First-principles data

scheelite-type sodium pertechnetate / HSE / calculated direct band gap 4.21 eV / calculated Eg (with SOC) 4.21 eV
CdCsAsS3 [P2_1/c, #14] / HSE / calculated direct band gap 3.63 eV / calculated Eg (with SOC) 3.52 eV
La3YFe4O12 [Pm] / HSE / calculated direct band gap 3.64 eV
NaTl2SbCl6 [P21/c] / HSE / calculated direct band gap 4.08 eV / calculated Eg (with SOC) 3.77 eV / calculated direct band gap with SOC 3.90 eV
CoNa2TeO6 [Cc, #9] / HSE / calculated direct band gap 3.22 eV / calculated Eg (with SOC) 3.21 eV
Ce3Cu3Sb4 [I-43d] / HSE / calculated direct band gap 0.59 eV
C20H18Br2O4 [P-1, #2] / r2SCAN+rVV10 / calculated direct band gap 3.07 eV
LuSBr [Pmmn, #59] / HSE / calculated direct band gap 3.80 eV / calculated Eg (with SOC) 3.72 eV